1. zinc blende CdTe (No. 216), Mg on the Cd site: DD-RSH-CAM distance from the Mg atom to its nearest neighbour, Te (charge 0) 2.76 Å, displacement of the Mg atom from the lattice site (charge 0) 0.03 Å